{"formula": "hexagonal WV₃C₄", "sg": "P6̄m2, No. 187", "xc": "DFT-r2SCAN", "resistivity from phonons at 300 K (in the basal plane) [μΩ cm]": 54.93, "resistivity from phonons at 300 K (along c) [μΩ cm]": 73.75, "electron-phonon coupling constant λ": 0.983, "electrons' mean free path at 300 K [nm]": 1.792}
{"formula": "Li2ZnGeSe4", "sg": "I-42m", "xc": "DFT-HSE06", "energy of formation [eV/atom]": -0.88}
{"formula": "tetragonal MgHg₄STe₄", "sg": "I4̄m2, No. 119", "case": "under 3 GPa", "xc": "DFT-PBEsol", "remark": "without LO-TO splitting", "top optical phonon [cm-1]": 288}
{"formula": "Ba2Sb", "sg": "Fm-3m", "xc": "DFT-HSE06", "bulk modulus [GPa]": 25}
{"formula": "tetragonal ScAlN₂", "sg": "P4/mmm, No. 123", "case": "biaxial ε∥ = -1.2%, (001) plane", "xc": "DFT-PBEsol", "energy relative to the unstrained cell [meV/atom]": 4.506, "mean in-plane stress, positive in tension [GPa]": -6.032}
{"formula": "orthorhombic HfTaNi₄Si₄", "sg": "Cmmm, No. 65", "case": "under 5 GPa", "xc": "DFT-PBEsol", "lowest optical phonon at the zone centre (negative if imaginary) [cm⁻¹]": 97.62}
{"formula": "hexagonal TiZnAl", "sg": "P6̄m2, No. 187", "xc": "optPBE-vdW", "resistivity times mean free path, ρλ (in the basal plane) [10⁻¹⁶ Ω m²]": 42.51, "resistivity times mean free path, ρλ (along c) [10⁻¹⁶ Ω m²]": 8.950}
{"formula": "rhombohedral La₂CoSi", "sg": "R3m, No. 160", "xc": "DFT-HSE06", "calculated band gap [eV]": 0.00}
{"formula": "KIrS2", "sg": "P-3m1", "xc": "DFT-PBEsol", "hole mass (harmonic mean over directions) [m_e]": 0.910, "shear modulus (Hill average) [GPa]": 41.66, "Young's modulus (Hill average) [GPa]": 106.1, "elastic constant C11 [GPa]": 165.6, "elastic constant C12 [GPa]": 59.24}
{"formula": "orthorhombic H₅NCl₂", "sg": "Imm2, No. 44", "xc": "PET-MAD-S 1.6+D3(BJ) (machine-learned potential)", "energy of formation [eV/atom]": -0.65}
{"formula": "tetragonal Cs₂CdO₂", "sg": "I4/mmm, No. 139", "case": "at the lattice parameters of Rb₂CdO₂", "xc": "DFT-PBEsol", "calculated smallest direct gap [eV]": 1.985}
{"formula": "tetragonal BaNiPF", "sg": "P4/nmm, No. 129", "case": "under biaxial strain of +1.6% in the (001) plane, other dimensions fixed", "xc": "DFT-PBEsol", "remark": "without LO-TO splitting", "top optical phonon [cm-1]": 321}
{"formula": "trigonal NaRhS₂", "sg": "P3̄m1, No. 164", "xc": "r2SCANh", "calculated smallest direct gap [eV]": 2.096}
{"formula": "tetragonal SrPd₂P₂", "sg": "I4/mmm, No. 139", "xc": "PBEsol+DMFT", "largest lasting moment of a d shell in the paramagnet [μB]": 0.001, "largest instantaneous moment of a d shell [μB]": 0.700, "mass enhancement of the quasiparticles": 1.021}
{"formula": "Ag2HgGeSe3Te", "sg": "Cm", "case": "at 4 GPa", "xc": "DFT-PBEsol", "remark": "without LO-TO splitting", "top optical phonon [cm-1]": 293}
{"formula": "monoclinic OsRuFe₂P₈", "sg": "C2/m, No. 12", "case": "+1% [001] uniaxial strain", "xc": "SevenNet-0+D3(BJ) (machine-learned potential)", "lowest optical phonon at the zone centre (negative if imaginary) [cm⁻¹]": -155.2}
{"formula": "tetragonal Co₅Al₄Ge", "sg": "P4/mmm, No. 123", "xc": "DFT-r2SCAN", "elastic constant C13 [GPa]": 137.5, "elastic constant C33 [GPa]": 307.5, "elastic constant C44 [GPa]": 126.2, "largest spin moment on one atom [μB]": 0.755, "Poisson's ratio (Hill average)": 0.271, "longitudinal speed of sound in a polycrystal [km/s]": 6.782}
{"formula": "orthorhombic Cd₃MgSeTe₃", "sg": "Pmm2, No. 25", "xc": "DFT-PBEsol", "volume [Å³/atom]": 32.4}
{"formula": "trigonal Ti₂SSe₂Te", "sg": "P3m1, No. 156", "xc": "r2SCAN+rVV10", "volume [Å³/atom]": 23.0}
{"formula": "tetragonal Hg₄SSe₂Te", "sg": "P4/mmm, No. 123", "xc": "DFT-r2SCAN", "density of states within about 0.2 eV of the Fermi level [states/eV per atom]": 0.530}
{"formula": "CrCu2Pd", "sg": "P4/mmm", "xc": "HSE12", "lowest optical phonon at the zone centre (negative if imaginary) [cm⁻¹]": 140.3}
{"formula": "monoclinic Sr₃CaHg₈", "sg": "Cm, No. 8", "xc": "DFT-PBEsol", "energy of formation [eV/atom]": -0.56}
{"formula": "orthorhombic ScMoN₃", "sg": "Ama2, No. 40", "case": "under biaxial strain of +4.5% in the (100) plane, other dimensions fixed", "xc": "DFT-HSE06", "lowest optical phonon at the zone centre (negative if imaginary) [cm⁻¹]": -137.0}
{"formula": "In2B2AsSb3", "sg": "Pmm2", "xc": "DFT-r2SCAN", "lowest optical phonon at the zone centre (negative if imaginary) [cm⁻¹]": 37.68}
{"formula": "SnHfO3", "sg": "R3m", "case": "-3% biaxial strain in the (0001) plane", "xc": "DFT-r2SCAN", "lattice constant a [Å]": 5.692, "lattice constant c [Å]": 7.453, "density [g/cm³]": 8.223, "mean distance to the nearest neighbour [Å]": 2.038, "shortest distance from Sn to its first shell of neighbours [Å]": 2.217, "longest distance from Sn to its first shell of neighbours [Å]": 2.217}
{"formula": "orthorhombic CsCuO₂", "sg": "Cmcm, No. 63", "xc": "DFT-PBEsol", "lowest optical phonon at the zone centre (negative if imaginary) [cm⁻¹]": 55.19, "mean lattice thermal conductivity at 300 K [W/(m K)]": 3.990, "mean lattice thermal conductivity at 300 K with a single isotope of each element [W/(m K)]": 4.026}
{"formula": "In2AlP3", "sg": "P3m1", "xc": "DFT (LDA)", "volume [Å³/atom]": 23.0}
{"formula": "cubic CoRh₇", "sg": "Fm3̄m, No. 225", "xc": "DFT-PBEsol", "remark": "not the ground state", "bulk modulus [GPa]": 277}
{"formula": "NaSc2BiO6", "sg": "R3", "case": "at 4 GPa", "xc": "WC", "calculated band gap [eV]": 2.11}
{"formula": "tetragonal LiGaS₂", "sg": "I4̄2d, No. 122", "xc": "DFT-PBEsol", "remark": "without LO-TO splitting", "top optical phonon [cm-1]": 381}
{"formula": "rhombohedral Al₇As₂Sb₅", "sg": "R3m, No. 160", "case": "+1% [112̄0] uniaxial strain", "xc": "BEEF-vdW", "calculated smallest direct gap [eV]": 0.432}
{"formula": "orthorhombic W₃S₈O", "sg": "Cmmm, No. 65", "case": "under 6 GPa", "xc": "DFT-r2SCAN", "density of states within about 0.4 eV of the Fermi level [states/eV per atom]": 0.472}